Within PBE0-D3(BJ)/SMD//B3LYP-D4 with no outer waters and a literature proton hydration energy, [Ce(HO2)(H2O)7]³⁺(aq) ⇌ [Ce(O2)(H2O)7]²⁺(aq) + H⁺(aq) (ligand, in any protonation state: peroxide) (remark: the same calculation in ωB97M-V/SMD missed its lab check; the method's mean absolute error on like measurements is 4.1 log units) is found to have a pKa (25 °C) of -5.1.

gaseous Zr(NEtMe)2 (name: bis(ethylmethylamido)zirconium) was studied in binary-encounter-Bethe (BEB) theory on G0W0 levels//ωB97X-D3(BJ) (remark: not checked against measurements; a ground state's spin is unsure; spin-contaminated), where its total cross section for ionization by electron impact at 8 eV equals 1.68 Å², its total cross section for ionization by electron impact at 10 eV equals 3.34 Å², its total cross section for ionization by electron impact at 12 eV equals 5.04 Å², its total cross section for ionization by electron impact at 15 eV equals 8.23 Å², its total cross section for ionization by electron impact at 20 eV equals 14.6 Å² and its total cross section for ionization by electron impact at 30 eV equals 23.1 Å².